Calculated properties

crystal  symmetry  case  theory  result
ordered Ga₀.₄Al₀.₆P₀.₆As₀.₄  R3m  biaxially strained by +1% in the (0001) plane  r²SCAN  static dielectric constant 10.9
B₄P₃Sb  P3m1  uniaxial strain ∥ [11̄00]: +1%  LDA  energy relative to the unstrained cell 1.332 meV/atom; uniaxial stress, positive in tension 3.230 GPa